Simulation summary

Calculations on TiMnIr2 in P4/mmm with r2SCAN yield a states at Fermi level with spin-orbit coupling of 0.32 per eV per atom and a cohesive energy with spin-orbit coupling of 5.93 eV/atom.
With r2SCAN+rVV10, we obtain for C$_{17}$H$_{15}$IO$_{2}$S in P$\bar{1}$, #2 a quadrupole coupling size (I) of 1778 MHz and a highest NQR line (I) of 533 MHz.
With r2SCAN+rVV10, we obtain for ordered Rb0.5Na0.5CaCl3 in No. 146 an electron mass (in the ab plane) of 0.45 m_e and an electron mass (along c) of 0.49 m_e.
With r2SCAN+U, we obtain for plutonium(III) chloride in P6$_{3}$/m, #176 a mean Bader basin volume (Pu) of 19.3 Å³ and a mean Bader basin volume (Cl) of 26.5 Å³.